Computed values

r2SCAN+rVV10 gives C14H8N6O2 (space group P21/c) an electron occupation of the 2p subshell per nitrogen atom of 3.2 and a mean energy of the filled nitrogen 2p states measured from the valence band edge of -3.92 eV.